Calculated properties

At the WC level, an In3Te(110) slab (space group Pnma, orthorhombic) (d_slab = 8.8 Å) (remark: doubtful) shows a density of states within about 0.2 eV of the Fermi energy of 0.246 states/eV per atom. According to r2SCAN+D3(BJ)-ATM, an AuCu(100) slab (space group I4_1/amd, tetragonal) (d_slab = 11.3 Å) (remark: doubtful) has a density of states within about 0.2 eV of the Fermi energy of 0.328 states/eV per atom. According to rev-vdW-DF2, a Mg3ZnAl(001) slab (space group C2/m, monoclinic) (d_slab = 8.3 Å) has a density of states within about 0.2 eV of the Fermi energy of 0.409 states/eV per atom. At the DFT-HSE06 level, CrB-type YGe (space group Cmcm, orthorhombic) shows a density of states within about 0.2 eV of the Fermi energy of 0.384 states/eV per atom and an average Fermi velocity of 6.053 10⁵ m/s. At the DFT-r2SCAN level, a CaScTiPt2(100) slab (space group I-4m2, tetragonal) (d_slab = 8.7 Å) shows a density of states within about 0.2 eV of the Fermi energy of 1.100 states/eV per atom. According to DFT-PBEsol, a Mg5Rh6Te(010) slab (space group Cmmm, orthorhombic) (d_slab = 19.7 Å) has a density of states within about 0.2 eV of the Fermi energy of 0.380 states/eV per atom. According to DFT (LDA), a (0001) film of Sc4Co2Au (with a thickness of about 14 Å, orientation given in the ordered crystal's own axes) has a density of states within about 0.2 eV of the Fermi energy of 0.676 states/eV per atom. According to DFT-HSE06, the (100) surface of Zr2InAl (space group I-4m2) (10.4 Å film) has a density of states within about 0.2 eV of the Fermi energy of 0.595 states/eV per atom. According to DFT-r2SCAN, a MnRu2As(110) slab (space group Fm-3m, cubic) (d_slab = 6.3 Å) has a density of states within about 0.2 eV of the Fermi energy of 0.690 states/eV per atom, a spin polarization around the Fermi energy of 22.33 % and a largest atomic spin magnetic moment of 3.930 μB. According to MS1, a Ni2Si(100) slab (space group P4/nmm, tetragonal) (d_slab = 11.9 Å) has a density of states within about 0.2 eV of the Fermi energy of 0.350 states/eV per atom. At the DFT-HSE06 level, LaYAgZn (space group F-43m, cubic) shows a density of states within about 0.2 eV of the Fermi energy of 0.640 states/eV per atom and an average Fermi velocity of 4.639 10⁵ m/s. According to TM, an AuAg3(001) slab (space group Cmcm, orthorhombic) (d_slab = 9.4 Å) has a density of states within about 0.2 eV of the Fermi energy of 0.237 states/eV per atom. At the DFT-r2SCAN level, a (100) film of MgLaY (about 8 Å thick, with Zn for the outermost Mg) shows a density of states within about 0.2 eV of the Fermi energy of 1.573 states/eV per atom. According to DFT-PBEsol, Ni4Cu5 (space group I4/mmm, tetragonal) has a density of states within about 0.2 eV of the Fermi energy of 1.109 states/eV per atom, a spin polarization around the Fermi energy of -22.29 %, a G_Hill of 74.69 GPa, a Hill Young's modulus E_H of 198.7 GPa, a C11 of 326.6 GPa and a C12 of 92.04 GPa. According to DFT (LDA), In3BiTe4 (space group I4/mmm, tetragonal) has a density of states within about 0.2 eV of the Fermi energy of 0.541 states/eV per atom. According to DFT-r2SCAN, a Pd3Au(100) slab (space group I4/mmm, tetragonal) (d_slab = 9.8 Å) has a density of states within about 0.2 eV of the Fermi energy of 1.466 states/eV per atom. According to r2SCAN+SOC, the (100) surface of Ta3Mo (space group Pmma) (6.9 Å film) has a density of states within about 0.2 eV of the Fermi energy of 1.137 states/eV per atom. At the HSE12 level, CuInSn (space group P4_2/mmc, tetragonal) shows a density of states within about 0.2 eV of the Fermi energy of 0.287 states/eV per atom. According to DFT-r2SCAN, a VAu3(100) slab (space group P4/nmm, tetragonal) (d_slab = 4.7 Å) has a density of states within about 0.2 eV of the Fermi energy of 0.284 states/eV per atom. At the DFT-r2SCAN level, a Co3Pt3Ni2(100) slab (space group Immm, orthorhombic) (d_slab = 5.4 Å) shows a density of states within about 0.2 eV of the Fermi energy of 0.927 states/eV per atom, a spin polarization around the Fermi energy of -67.08 % and a largest atomic spin magnetic moment of 2.277 μB. At the DFT (LDA) level, Ti4CuGa5 (space group P4/m, tetragonal) shows a density of states within about 0.2 eV of the Fermi energy of 0.638 states/eV per atom. At the optB88-vdW level, a Sr2Rh(110) slab (space group Fm-3m, cubic) (d_slab = 10.2 Å) shows a density of states within about 0.2 eV of the Fermi energy of 0.774 states/eV per atom. At the HSE12s level, a V2MoB4(100) slab (space group Immm, orthorhombic) (d_slab = 7.5 Å) shows a density of states within about 0.2 eV of the Fermi energy of 0.337 states/eV per atom. At the DFT-PBEsol level, a (100) film of CaCo4As2 (about 14 Å thick (on the ordered crystal's own axes)) shows a density of states within about 0.2 eV of the Fermi energy of 1.051 states/eV per atom, a spin polarization around the Fermi energy of -11.09 % and a largest atomic spin magnetic moment of 1.359 μB. At the DFT (LDA) level, a sheet of Zr2VTe6 (space group C2/m, monoclinic) (2-layer) shows a density of states within about 0.2 eV of the Fermi energy of 0.667 states/eV per atom, a spin polarization around the Fermi energy of 68.39 % and a largest atomic spin magnetic moment of 1.633 μB. According to DFT-PBEsol, a rock-salt USb(001) slab (d_slab = 18.3 Å) has a density of states within about 0.2 eV of the Fermi energy of 3.035 states/eV per atom, a spin polarization around the Fermi energy of 83.57 % and a largest atomic spin magnetic moment of 2.333 μB. According to DFT-PBEsol, a RuRh8(100) slab (space group I4/mmm, tetragonal) (d_slab = 4.0 Å) has a density of states within about 0.2 eV of the Fermi energy of 1.863 states/eV per atom. According to DFT-PBEsol, a (100) film of YbCu2Si2 (about 8 Å thick, with Pt for the outermost Cu) (remark: doubtful) has a density of states within about 0.2 eV of the Fermi energy of 1.437 states/eV per atom. At the HSE12s level, a VIr3(10-10) slab (space group P6_3/mmc, hexagonal) (d_slab = 9.4 Å) shows a density of states within about 0.2 eV of the Fermi energy of 0.513 states/eV per atom. At the HISS level, a Hf4GeC2Bi(11-20) slab (space group P-6m2, hexagonal) (d_slab = 6.7 Å) shows a density of states within about 0.2 eV of the Fermi energy of 0.321 states/eV per atom. According to DFT-PBEsol, a Mg5AgIn4(110) slab (space group P4/mmm, tetragonal) (d_slab = 9.2 Å) has a density of states within about 0.2 eV of the Fermi energy of 0.430 states/eV per atom. According to DFT-PBEsol, a Zr6Ru5Pd(001) slab (space group Immm, orthorhombic) (d_slab = 6.9 Å) has a density of states within about 0.2 eV of the Fermi energy of 0.773 states/eV per atom.